Relaxed structures from a DFT study of Y on Hf's site near the interface of amorphous HfO2 on amorphous SiO2

They can include metastable forms and reference structures, such as a clean host or a free molecule. Learned potentials proposed many of the starting structures, and made any amorphous part.

A periodic cell (Hf79O300Si70Y, charge -1), relaxed in HSE06:
450
Lattice="11 11 0 -11 11 0 0 0 24.3671" pbc="T T T"
O 5.332 10.07 0.039
O -3.975 14.681 0.036
Hf -2.98 7.333 0.132
Y 3.303 10.851 0.071
O 6.992 14.671 0.069
Hf -7.649 10.779 0.224
Si -3.001 13.387 0.175
Si 7.953 13.359 0.187
Hf -2.944 18.337 0.158
O 0.757 8.688 0.391
O 1.204 3.267 0.554
O 1.092 14.334 0.567
O 0.827 19.79 0.597
Hf -6.668 7.61 0.915
Hf 4.33 7.641 0.867
O 6.986 12.245 0.924
O -3.94 12.268 0.942
O -1.724 2.795 1.059
Hf -0.414 4.615 1.129
O -1.704 13.831 1.076
O 6.276 7.944 1.231
O -4.752 8.028 1.205
Hf -0.18 10.299 1.182
O 1.501 11.356 1.217
Hf -0.426 15.672 1.167
O -9.309 11.288 1.288
O -1.97 8.697 1.367
O -1.98 19.694 1.432
Hf -0.154 21.466 1.425
O -2.29 5.807 1.453
Hf 7.235 10.041 1.483
Hf -3.694 10.096 1.471
O -2.29 16.823 1.519
O -7.49 9.317 1.867
O -1.898 11.145 1.941
O -6.969 11.919 1.863
O 3.949 11.904 1.933
O 3.267 9.139 1.966
O 8.988 11.138 1.972
Hf 2.216 13.124 2.043
Hf -8.725 13.129 2.05
O 0.648 5.868 2.253
O 0.65 16.924 2.3
O 3.485 6.652 2.437
O -6.817 14.392 2.526
O 4.244 14.409 2.526
O 3.441 17.727 2.486
Hf 5.636 12.935 2.698
Hf -5.317 12.972 2.7
O 0.135 1.348 2.879
O 0.241 9.108 2.879
O -5.125 10.816 2.922
O 5.796 10.759 2.918
O 0.216 12.624 3.018
O -3.601 14.037 2.992
O 7.371 14.01 2.96
O 0.2 20.159 3.014
Hf -1.783 1.874 3.086
Hf -1.725 12.898 3.078
O -1.183 4.122 3.198
Hf -3.103 4.959 3.185
Hf 1.729 7.666 3.168
O -1.15 15.152 3.243
Hf 1.631 18.66 3.235
O 7.529 9.148 3.333
O -3.412 9.163 3.28
Hf -3.072 15.983 3.264
O 1.49 3.443 3.379
Hf -1.605 8.306 3.386
O 1.686 14.59 3.412
Hf -1.666 19.314 3.43
Hf 3.676 10.447 3.462
Hf -7.247 10.49 3.496
O -5.022 5.515 3.618
Hf 4.048 5.106 3.675
Hf 3.982 16.068 3.669
O -4.986 16.526 3.674
O -8.447 12.036 3.9
O 2.521 12.004 3.928
Hf 0.402 5.014 4.278
O -2.64 6.68 4.279
O -2.781 11.604 4.338
Hf 0.427 16.023 4.328
O -0.052 7.127 4.379
O 8.16 11.6 4.358
O -2.632 17.699 4.366
O -0.068 18.133 4.419
O 2.702 8.742 4.538
O -8.228 8.807 4.451
O 2.224 5.968 4.551
O -5.646 12.704 4.622
O 5.381 12.672 4.65
O 2.209 17.036 4.627
Hf -4.29 10.114 4.828
Hf 6.631 10.134 4.844
Hf 1.117 1.987 4.967
Hf 1.126 13.015 4.972
O -1.006 2.314 5.142
O -6.283 10.189 5.202
O 4.639 10.172 5.193
O -1.008 13.348 5.209
O 3.89 3.898 5.326
O -1.69 9.098 5.288
O -1.695 20.116 5.332
O -3.34 4.436 5.404
O -4.827 8.2 5.426
O 3.919 14.913 5.351
O 6.143 8.201 5.475
O -3.328 15.458 5.463
Hf -4.432 6.252 5.622
O 4.489 6.304 5.582
O 4.51 17.319 5.579
O -10.711 11.18 5.677
O 0.291 11.201 5.683
Hf -4.445 17.259 5.718
O 1.274 3.888 5.786
O 1.292 14.903 5.825
O -0.811 5.302 5.971
O -0.793 16.321 6.033
Hf -6.857 8.387 6.118
Hf 4.111 8.382 6.138
Hf 9.198 11.343 6.064
Hf -1.789 11.397 6.076
Hf -1.153 7.302 6.178
Hf -1.158 18.317 6.225
Hf -6.548 13.215 6.332
Hf 4.464 13.203 6.339
Hf -1.903 3.627 6.533
Hf 2.749 5.164 6.563
O -8.572 12.657 6.599
O 2.446 12.661 6.622
Hf -1.884 14.648 6.588
Hf 2.778 16.174 6.597
O -3.682 10.688 6.673
O 7.297 10.668 6.691
O -2.938 6.781 7.03
O 0.449 8.056 7.128
O 8.388 12.845 7.144
O -2.929 17.807 7.085
O 0.475 19.063 7.142
Hf 0.822 10.097 7.213
O -2.626 12.871 7.166
Hf 0.84 21.104 7.216
O -8.213 9.723 7.334
O 2.764 9.706 7.376
O 3.163 7.017 7.46
O -6.102 11.573 7.525
O 4.89 11.565 7.543
O 3.178 18.037 7.46
O -5.089 13.9 7.587
O 5.924 13.884 7.606
O 9.824 10.336 7.762
O -1.184 10.352 7.756
O 3.422 3.704 7.931
O -5.906 8.757 7.883
O 5.074 8.759 7.907
O 0.031 3.056 8.001
O 1.244 5.533 8.009
O 0.032 14.071 8.032
O 3.436 14.703 7.959
O 1.276 16.529 8.038
O -5.176 5.769 8.116
O -5.147 16.785 8.078
Hf -4.225 11.995 8.222
Hf 6.778 11.983 8.223
O -2.164 4.287 8.428
Hf 1.843 2.258 8.486
Hf 1.849 13.256 8.494
O -2.172 15.267 8.508
O -10.088 11.465 8.689
O 0.903 11.471 8.684
Hf 1.673 7.435 8.778
Hf 1.684 18.432 8.79
Hf -3.204 6.034 8.924
Hf -6.964 10.347 8.929
Hf 4.024 10.341 8.951
Hf -3.194 17.046 8.968
Hf -0.17 4.645 9.216
Hf -5.877 15.018 9.23
Hf 5.129 15.012 9.247
O -1.212 6.503 9.281
Hf -6.087 7.374 9.32
Hf 4.907 7.376 9.336
Hf -0.149 15.65 9.256
O -1.19 17.512 9.265
O -7.656 12.284 9.494
O 3.333 12.279 9.52
O 0.426 8.955 9.588
O -4.891 10.455 9.577
O 6.098 10.456 9.596
O -2.558 12.127 9.643
O 8.434 12.112 9.646
O 0.432 19.949 9.612
O -7.801 8.502 9.655
O 3.19 8.483 9.677
Hf -0.885 10.817 9.73
Hf 10.114 10.8 9.73
O -4.056 7.603 9.798
O 6.936 7.61 9.814
O 3.827 5.782 9.931
O 3.813 16.798 9.95
O -5.018 13.215 10.038
O 5.972 13.206 10.065
O -4.082 4.609 10.176
O -4.116 15.629 10.187
O 1.398 3.559 10.266
O 1.409 14.56 10.305
O 1.09 6.291 10.487
O 1.086 17.281 10.494
O -1.928 9.284 10.649
Hf -3.002 13.917 10.565
Hf 7.975 13.885 10.599
O 9.071 9.278 10.661
O -1.162 3.696 10.867
Hf -0.583 7.687 10.895
O -1.14 14.711 10.907
Hf -0.584 18.677 10.9
Hf -3.937 9.36 10.974
Hf 7.06 9.364 10.987
O -7.004 14.639 11.001
O 4.005 14.646 11.027
O -0.164 0.921 11.135
O -0.16 11.932 11.141
O -7.089 10.592 11.248
O -5.866 8.341 11.283
O 5.13 8.342 11.296
O 3.892 10.584 11.279
Hf 2.608 5.076 11.437
Hf -6.797 12.672 11.378
Hf 4.196 12.671 11.395
Hf 2.614 16.086 11.446
Hf 0.283 2.639 11.866
O -2.011 6.659 11.918
Hf 0.295 13.635 11.909
O -2.042 17.631 11.871
Si -6.817 9.311 12.188
Si 4.184 9.304 12.215
O -3.664 10.876 12.176
O 7.337 10.877 12.19
O -8.624 12.892 12.336
O 2.382 12.892 12.373
O -3.131 13.423 12.424
O 7.849 13.418 12.462
O 0.361 7.924 12.585
O 0.36 18.818 12.596
O -5.557 12.572 12.891
O 5.427 12.556 12.914
O 1.037 4.367 12.953
O 3.494 5.885 13.018
O -3.741 8.213 12.983
O 7.269 8.202 12.972
O -8.097 8.723 12.975
O 2.941 8.692 13.045
Si -3.997 12.19 13.038
O 1.007 15.366 13.019
O 3.496 16.934 13.008
Si 6.986 12.175 13.066
Si -2.596 7.077 13.334
Si -2.618 18.026 13.3
O -5.8 9.739 13.41
O 5.214 9.731 13.427
O 0.316 1.969 13.761
Si -9.176 12.437 13.823
O 0.334 12.938 13.802
O -9.133 10.859 13.948
Si 1.844 12.414 13.86
O 1.914 10.836 13.985
Si 0.062 7.619 14.127
Si -4.828 8.692 14.148
Si 6.175 8.656 14.139
O -3.306 16.817 14.111
Si 0.044 18.576 14.145
O -1.35 4.172 14.238
O -3.276 5.883 14.173
O -1.538 7.82 14.318
Si -8.75 9.367 14.326
O -1.561 18.753 14.295
Si 0.247 4.568 14.402
Si 4.34 6.028 14.376
O 5.382 7.289 14.384
Si 2.297 9.351 14.393
O -1.354 15.168 14.406
Si 4.328 17.073 14.374
O -5.634 7.338 14.452
Si 0.248 15.561 14.485
O 0.425 6.148 14.638
O -3.569 11.937 14.578
O 7.405 11.91 14.606
O -5.944 15.588 14.629
O 5.083 15.65 14.593
O 0.423 17.14 14.739
O -8.219 13.12 14.905
O 2.82 13.072 14.942
O 0.94 19.655 14.927
O 0.983 8.63 14.97
Si -2.576 4.775 15.129
Si -2.637 15.8 15.189
O -3.923 9.412 15.281
O 7.047 9.364 15.299
O -7.655 9.356 15.502
O 3.368 9.357 15.601
O -3.762 3.839 15.739
Si -3.261 10.864 15.72
O 3.453 17.296 15.739
O 0.699 3.895 15.8
O 3.542 6.321 15.773
Si 7.605 10.842 15.774
O -3.796 14.814 15.782
O 0.749 14.879 15.863
Si -5.417 14.871 15.989
Si 5.625 14.948 15.95
O -1.685 10.939 16.134
O 5 13.484 16.244
O 9.136 10.913 16.316
O -6.084 13.415 16.287
O -1.828 5.432 16.397
Si -7.644 12.987 16.404
Si 3.475 12.99 16.409
O -2.041 16.638 16.435
O 0.238 1.468 16.852
O 0.418 12.405 16.852
Si -7.615 9.958 16.991
O -7.973 11.518 16.959
O 3.29 11.528 17.036
Si 0.852 2.969 17.109
Si 3.38 9.935 17.103
O 6.711 11.235 17.057
O -3.967 11.262 17.108
Si 0.979 13.925 17.139
Si 4.324 6.217 17.198
O -5.968 15.752 17.249
O 5.067 15.846 17.2
Si 4.145 17.19 17.205
O 2.453 2.928 17.369
O 5.601 7.201 17.353
Si -0.913 11.632 17.39
O 2.58 13.927 17.379
O -5.816 7.384 17.53
O -6.123 9.921 17.488
Si 9.951 11.697 17.483
O 4.771 9.623 17.802
Si -2.121 5.747 17.943
O -3.495 6.519 18.04
O -8.532 9.064 17.963
O 2.32 9.152 18.037
Si -2 16.743 18.036
Si 6.147 10.296 18.222
Si -4.776 10.367 18.156
O -1.745 12.774 18.212
O 9.083 12.859 18.233
O 3.014 17.426 18.342
O 3.277 6.627 18.35
O 0.109 3.501 18.458
O -0.933 6.657 18.505
O 7.095 9.025 18.534
O -0.609 10.501 18.509
O 0.271 14.406 18.517
O -0.666 17.514 18.508
Si -4.605 7.494 18.592
Si 6.532 7.508 18.639
O -4.02 8.998 18.573
O -3.216 17.556 18.632
O 10.342 10.654 18.657
O -2.171 15.285 18.679
O -2.322 4.392 18.785
Si 2.638 18.863 19.038
Si -1.362 3.142 19.064
Si 2.601 7.923 19.071
Si -1.224 14.059 19.056
O -5.039 11.247 19.465
O 5.939 11.165 19.547
O 1.218 7.443 19.661
O 1.26 18.686 19.795
Si -0.34 7.224 19.883
Si -0.27 18.248 19.891
O 5.785 7.202 20.031
Si -1.073 10.229 20.041
O -5.037 7.053 20.093
O -7.262 8.345 20.138
Si 9.872 10.208 20.146
O -1.113 19.599 20.195
O 3.532 8.437 20.307
O -1.014 8.64 20.291
O -2.575 10.74 20.325
O 8.382 10.722 20.501
Si -3.966 11.487 20.633
O -1.399 2.875 20.672
Si 6.968 11.452 20.742
O -1.307 13.857 20.671
O 7.144 13.042 20.815
O -3.766 13.068 20.766
O -0.093 11.053 21.033
O -0.59 6.137 21.06
Si -6.231 7.527 21.086
Si 4.658 7.586 21.113
O -0.474 17.2 21.111
O 10.876 10.886 21.222
Si -2.712 2.835 21.631
Si -2.631 13.838 21.613
O 3.914 6.277 21.691
O 3.939 17.285 21.691
O -3.284 4.296 21.988
O -4.619 10.934 21.984
O -3.191 15.304 21.962
O 6.272 10.939 22.101
O -5.571 8.484 22.231
O 5.417 8.462 22.26
O 1.012 7.431 22.527
Si 0.441 11.323 22.53
O 1.02 1.882 22.574
Si -0.366 6.533 22.622
O 1.094 12.829 22.626
O -5.789 15.236 22.623
Si -10.561 11.353 22.656
O 5.128 15.215 22.691
Si -0.333 17.623 22.674
O 1.038 18.544 22.664
O 2.608 4.127 22.785
O 1.667 10.192 22.753
O 2.501 15.197 22.758
Si 3.893 5.153 22.87
Si 3.824 16.167 22.875
Si -4.84 9.721 22.989
O -9.257 10.308 22.961
O 8.495 13.04 23.041
O -2.452 13.055 23.036
O -1.606 7.397 23.126
Si 6.155 9.66 23.062
Si -4.301 15.626 23.109
O -1.574 18.494 23.136
Si -4.377 4.609 23.154
Si 1.597 8.629 23.409
Si 1.982 2.817 23.506
O -4.173 17.149 23.519
O -4.269 6.138 23.567
Si 1.926 13.898 23.555
Si 1.599 19.719 23.579
O -0.246 5.291 23.66
O -0.591 10.997 23.693
O -0.254 16.384 23.715
O 3.164 8.525 23.771
O -3.482 9.328 23.774
O 7.559 9.303 23.774
O -7.802 8.648 23.865
O 10.483 11.093 23.896
O -7.887 12.823 24.11
O -5.707 10.299 24.241
O 3.992 5.92 24.275
O 3.1 13.078 24.286
O 3.887 16.953 24.273
